First-principles data

Compound  Space group  System  Theory  Remark  Result
silicon  -  hafnium at an interstitial site (Hf_i), net spin 3 μB at charge +1 and 2 μB at charge 0  DD-r2SCAN  the spin is unsure; from an extrapolated curve; such barriers missed their lab check, and real ones can be far lower  classical capture barrier from the configuration-coordinate curves (electron capture at charge +1) 0.30 eV
monoclinic HfO2  P21/c  C on O's site, on the O site with 3 Hf neighbours at a mean 2.08 Å, net spin 1 μB at charge +1 and 0 μB at charge 0, in a metastable form at charge 0  r2SCAN  it has rearranged away from the named sites; one charge is never the lowest (negative U); the carrier changes its orbital on the way; such barriers missed their lab check, and real ones can be far lower  classical capture barrier from the configuration-coordinate curves (electron capture at charge +1) 0.21 eV; Marcus capture barrier (electron capture at charge +1) 0.07 eV
β-silicon nitride  P6_3/m  osmium at the silicon position (Os_Si), net spin 2 μB at charge +2 and 1 μB at charge +1  r2SCAN  the spin is unsure; one charge would lose its carrier to a band; such barriers missed their lab check, and real ones can be far lower  classical capture barrier from the configuration-coordinate curves (hole capture at charge +1) 0.23 eV
gallium nitride  -  copper at the gallium position (Cu_Ga), net spin 3 μB at charge +1 and 2 μB at charge 0  DD-r2SCAN  such barriers missed their lab check, and real ones can be far lower  classical capture barrier from the configuration-coordinate curves (hole capture at charge 0) 0.02 eV; Marcus capture barrier (hole capture at charge 0) 0.02 eV
germanium  -  copper at a substitutional site (Cu_Ge), net spin 1 μB at charge -2 and 0 μB at charge -3  r2SCAN  one charge would lose its carrier to a band; the carrier changes its orbital on the way; from an extrapolated curve; such barriers missed their lab check, and real ones can be far lower  classical capture barrier from the configuration-coordinate curves (electron capture at charge -2) 0.04 eV; classical capture barrier from the configuration-coordinate curves (hole capture at charge -3) 1.69 eV
4H-silicon carbide  -  arsenic-vacancy pair (As_Si–Va_C), on the hexagonal site of Si and the quasi-cubic site of C, net spin 0 μB at charge +3 and 1 μB at charge +2  HISS  the pair isn't bound at some charges; such barriers missed their lab check, and real ones can be far lower  classical capture barrier from the configuration-coordinate curves (hole capture at charge +2) 0.12 eV; Marcus capture barrier (hole capture at charge +2) 0.12 eV
IGZO  P2/m  sulfur at the oxygen position (S_O), with its cations ordered, on the O site with 3 In + 1 Zn neighbours at a mean 2.12 Å, net spin 0 μB at charge +4 and 1 μB at charge +3  r2SCAN  it has rearranged away from the named sites; one charge is never the lowest (negative U); an unsure charge correction; one vibration describes it poorly; from an extrapolated curve; such barriers missed their lab check, and real ones can be far lower  classical capture barrier from the configuration-coordinate curves (electron capture at charge +4) 0.17 eV; Marcus capture barrier (electron capture at charge +4) 0.13 eV; Marcus capture barrier (hole capture at charge +3) 0.17 eV
monoclinic zirconia  P2_1/c  vacant zirconium site (Va_Zr), net spin 1 μB at charge -1 and 0 μB at charge -2, in a metastable form at charge -1  DD-r2SCAN  one charge is never the lowest (negative U); the host also self-traps holes; from an extrapolated curve; such barriers missed their lab check, and real ones can be far lower  classical capture barrier from the configuration-coordinate curves (hole capture at charge -2) 0.15 eV
wurtzite AlN  P63mc  Ge on Al's site, net spin 1 μB at charge 0 and 0 μB at charge -1  r2SCAN  one charge is never the lowest (negative U); one vibration describes it poorly; such barriers missed their lab check, and real ones can be far lower  classical capture barrier from the configuration-coordinate curves (electron capture at charge 0) 0.07 eV; Marcus capture barrier (electron capture at charge 0) 0.02 eV; Marcus capture barrier (hole capture at charge -1) 0.90 eV
sinoite (disilicon dinitride oxide)  -  vacant silicon site (Va_Si), net spin 1 μB at charge -1 and 0 μB at charge -2, in a metastable form at charge -2  HISS  one charge is never the lowest (negative U); from an extrapolated curve; such barriers missed their lab check, and real ones can be far lower  classical capture barrier from the configuration-coordinate curves (hole capture at charge -2) 0.83 eV
sapphire (alumina)  -  gold at an interstitial site (Au_i), net spin 0 μB at charge +5 and 1 μB at charge +4  HISS  the same atoms are lower as another defect; one charge is never the lowest (negative U); an unsure charge correction; such barriers missed their lab check, and real ones can be far lower  classical capture barrier from the configuration-coordinate curves (hole capture at charge +4) 0.14 eV; Marcus capture barrier (hole capture at charge +4) 0.14 eV
alpha-quartz silica  -  tin-vacancy pair (Sn_Si–Va_O), net spin 0 μB at charge +2 and 1 μB at charge +1  DD-r2SCAN  it has rearranged away from the named sites; one charge is never the lowest (negative U); an unsure charge correction; the carrier changes its orbital on the way; one vibration describes it poorly; such barriers missed their lab check, and real ones can be far lower  classical capture barrier from the configuration-coordinate curves (hole capture at charge +1) 0.65 eV; Marcus capture barrier (hole capture at charge +1) 0.06 eV
zinc-blende SiGe  F-43m  vacancy of Si, an ordered alloy, net spin 3 μB at charge -1 and 2 μB at charge -2  HSE06  the spin is unsure; such barriers missed their lab check, and real ones can be far lower  classical capture barrier from the configuration-coordinate curves (electron capture at charge -1) 0.13 eV; Marcus capture barrier (electron capture at charge -1) 0.01 eV; Marcus capture barrier (hole capture at charge -2) 0.69 eV
zinc oxide  -  vacant zinc site (Va_Zn), net spin 1 μB at charge -1 and 0 μB at charge -2  DD-r2SCAN  the carrier changes its orbital on the way; from an extrapolated curve; such barriers missed their lab check, and real ones can be far lower  classical capture barrier from the configuration-coordinate curves (hole capture at charge -2) 0.27 eV
beta-gallium oxide  C2/m  mercury at the gallium position (Hg_Ga), on the Ga site with 6 O neighbours at a mean 2.00 Å, net spin 1 μB at charge 0 and 0 μB at charge -1  r2SCAN  such barriers missed their lab check, and real ones can be far lower  classical capture barrier from the configuration-coordinate curves (electron capture at charge 0) 0.32 eV; Marcus capture barrier (electron capture at charge 0) 0.42 eV
bixbyite indium oxide  Ia-3  beryllium at the indium position (Be_In), on the In site with 6 O neighbours at a mean 2.19 Å, net spin 2 μB at charge +1 and 1 μB at charge 0  HSE06  the same atoms are lower as another defect; the carrier changes its orbital on the way; the host also self-traps holes; from an extrapolated curve; such barriers missed their lab check, and real ones can be far lower  classical capture barrier from the configuration-coordinate curves (hole capture at charge 0) 0.00 eV; Marcus capture barrier (hole capture at charge 0) 0.01 eV